DFT results

DFT (PBEsol) gives baddeleyite-type TiO$_{2}$ in No. 14 (+1.6% (001) biaxial strain, out-of-plane dimension fixed) (remark: doubtful) an effective mass of electrons of 1.93 m_e. In the lab, unstrained TiO2 (anatase, I41/amd) shows an electron mass of 1 m_e (smallest effective mass, slightly oxygen-deficient).

DFT (r2SCAN) gives Cd2TeSe in Cm (-1.5% uniaxial strain along [010]) a maximum distance from Cd to its first-shell neighbors of 2.830 angstrom and an average Poisson strain of 0.523 %.